[WC] ScRuCo2C in P4/mmm, no. 123: average DOS within approximately ±0.4 eV of the Fermi level = 0.559 states/eV per atom, degree of spin polarisation around E_F = -24.02 %, highest spin moment of any atom = 0.527 μB